Calculated properties

We ran HSEsol on AgCo$_{3}$C (space group No. 221) (remark: doubtful) and found that its longitudinal speed of sound in a polycrystal is 6.029 km/s, its transverse speed of sound in a polycrystal is 3.360 km/s and its elastic Debye temperature is 495.8 K.

We ran DFT (r2SCAN) on TlSrLiCl$_{6}$ (space group No. 149) and found that its electron effective mass is 0.64 electron masses.

We ran DFT (r2SCAN) on ordered YP$_{0.75}$Sb$_{0.25}$ (space group No. 65) (lattice parameters set to Y$_{4}$As$_{3}$Sb values) and found that its mean distance to the nearest neighbour is 2.920 Å and its mean distance from the P site to its 6 nearest neighbours is 2.935 Å.

When CuMgP (space group No. 216) is calculated with hybrid DFT (HSE06), the volume is 17 Å³ per atom.

When MgSnCl6 (space group R-3) is calculated with DFT (r2SCAN), the elastic constant C13 is 20.97 GPa, the elastic constant C33 is 67.99 GPa, the elastic constant C44 is 25.49 GPa, the Poisson's ratio (Hill average) is 0.212, the longitudinal speed of sound in a polycrystal is 4.274 km/s and the transverse speed of sound in a polycrystal is 2.583 km/s.

We ran DFT-PBEsol on NiSrGe$_{3}$ (space group No. 107) and found that its formation energy is -0.5 eV per atom.

We ran WC on Cd$_{3}$PbTeSSe$_{2}$ (space group No. 8) (remark: doubtful) and found that its hole mass (harmonic mean over directions) is 0.707 m_e.

When SrCa5Se6 (space group C2/m) is calculated with hybrid DFT (HSE06), the computed smallest direct gap is 3.727 eV and the hole mass (harmonic mean over directions) is 0.410 m_e.

When SnAu$_{2}$MgBa (space group No. 119) is calculated with hybrid DFT (HSE06), the density of states within about 0.2 eV of the Fermi level is 0.378 states/eV per atom, the shear modulus (Hill average) is 20.37 GPa, the Young's modulus (Hill average) is 54.67 GPa, the elastic constant C11 is 98.93 GPa, the elastic constant C12 is 26.26 GPa and the elastic constant C13 is 49.85 GPa.

We ran DFT (r2SCAN) on ordered SnS$_{1.5}$Se$_{0.5}$ (space group No. 46) (under biaxial strain of -3% in the (001) plane) and found that its longest distance from S to its first shell of neighbours is 2.597 Å and its strain normal to the (001) plane is 1.742 %.

We ran PET-OMAD-S (machine-learned potential) on Mg3AsCl3 (space group Pm-3m) (remark: without LO-TO splitting) and found that its highest zone-center phonon is 302 cm⁻¹.

We ran BEEF-vdW on Ni$_{5}$Ta (space group No. 189) (lattice parameters set to VNi$_{5}$ values) and found that its density of states within about 0.2 eV of the Fermi level is 0.787 states/eV per atom.

We ran SevenNet-l3i5 (machine-learned potential) on BiCu$_{2}$LaO$_{2}$S$_{2}$ (space group No. 99) and found that its elastic constant C44 is 10.08 GPa, its Poisson's ratio (Hill average) is 0.356, its longitudinal speed of sound in a polycrystal is 3.754 km/s, its transverse speed of sound in a polycrystal is 1.773 km/s and its elastic Debye temperature is 231.3 K.

When MgSO$_{4}$ (space group No. 82) is calculated with hybrid DFT (HSE06), the computed band gap is 7.4 eV.

When Sn5Si2C (space group P3m1) (at 8 GPa) is calculated with optB86b-vdW, the density of states within about 0.2 eV of the Fermi level is 0.287 states/eV per atom.

When Mo$_{3}$Ta$_{3}$Sb$_{2}$ (space group No. 155) is calculated with TM, the formation energy is -0.2 eV per atom.

We ran optB88-vdW on CdSr$_{2}$Sb$_{2}$ (space group No. 36) and found that its volume is 35 Å³ per atom.

We ran DFT (r2SCAN) on Cd2Hg3Te5 (space group R3m) (-3% biaxial strain in the (0001) plane) and found that its volume is 34 Å³ per atom.

We ran GAM on Ga$_{2}$SiS (space group No. 122) and found that its formation energy is -0.2 eV per atom.

When ordered Pd$_{2}$Ge$_{0.5}$Si$_{0.5}$ (space group No. 123) is calculated with DFT-PBEsol, the volume is 16 Å³ per atom.

We ran PET-OMat-S (machine-learned potential) on Pd$_{2}$CaSiAs (space group No. 107) and found that its elastic constant C44 is 38.07 GPa, its Poisson's ratio (Hill average) is 0.342, its longitudinal speed of sound in a polycrystal is 4.707 km/s, its transverse speed of sound in a polycrystal is 2.305 km/s and its elastic Debye temperature is 291.9 K.

We ran DFT (r2SCAN) on AlGa$_{2}$BN$_{4}$ (space group No. 156) and found that its hole mass (harmonic mean over directions) is 0.624 m_e.

When SnNi$_{3}$N (space group No. 221) is calculated with hybrid DFT (HSE06), the density of states within about 0.4 eV of the Fermi level is 0.346 states/eV per atom.

We ran DFT-PBEsol on MgIn2Se2Te2 (space group P1) (remark: without LO-TO splitting) and found that its highest zone-center phonon is 279 cm⁻¹.

When InAl3Ga3P4Sb3 (space group Cm) (+3% biaxial strain in the (001) plane) is calculated with DFT-PBEsol, the energy relative to the unstrained cell is 15.28 meV/atom and the mean in-plane stress, positive in tension is 3.261 GPa.

When MgAg2SnSe4 (space group I-4) is calculated with DFT (LDA), the formation energy is -0.4 eV per atom.

We ran DFT-PBEsol on FeLiBr$_{4}$ (space group No. 65) (remark: doubtful: it relaxed to a cell whose proportions differ from the given one's by over 8%) and found that its volume is 24 Å³ per atom.

We ran DFT (r2SCAN) on V$_{3}$Ti$_{2}$CN$_{4}$ (space group No. 187) and found that its elastic constant C13 is 101.7 GPa, its elastic constant C33 is 842.6 GPa, its elastic constant C44 is 113.5 GPa, its largest spin moment on one atom is 0.381 μB, its Poisson's ratio (Hill average) is 0.256 and its longitudinal speed of sound in a polycrystal is 9.642 km/s.

When ordered Hg$_{0.5}$Mg$_{0.5}$Se$_{0.75}$Te$_{0.25}$ (space group No. 115) (under biaxial strain of -1.6% in the (100) plane) is calculated with DFT (r2SCAN), the energy relative to the unstrained cell is 3.280 meV/atom and the mean in-plane stress, positive in tension is -1.116 GPa.

When Mn$_{2}$Ge (space group No. 194) (shear strain of +1.5% between the [0001] and [11$\bar{2}$0] directions) is calculated with MACE-MPA-0 (machine-learned potential), the energy relative to the unstrained cell is 0.345 meV/atom and the shear stress is 0.564 GPa.

When MoN$_{2}$ (space group No. 194) (uniaxial [11$\bar{2}$0] strain of -2.4%) is calculated with DFT (r2SCAN), the mean transverse strain is 0.523 %.

When CuLaBaS$_{2}$Se (space group No. 63) is calculated with vdW-DF2, the volume is 29 Å³ per atom.